Simulation summary

Task: estimate the r²SCAN result for monoclinic LiCr5S8 (lithium chromium sulfide) (Cm, monoclinic).
Answer: Cr 3d electron count per atom (filled states) 4.7, normalized first moment of the occupied Cr 3d projected density of states about the VBM -2.18 eV, S 3p electron count per atom (filled states) 4.7 and normalized first moment of the occupied S 3p projected density of states about the VBM -2.99 eV